Computed values

| crystal | system | theory | remark | minimum In–S distance for 6-fold coordinated In [angstrom] | longest In–S bond length (6-fold coordinated In) [angstrom] | Cu-S distance (Cu with 3 neighbors) [Å] |
|---|---|---|---|---|---|---|
| a CuInP2S6-type monolayer of CuInP2S6 | at -2% biaxial strain, relaxed from a polar start, dipole pointing up | r2SCAN+rVV10 | not checked against measurements | 2.56 | 2.71 | 2.19 |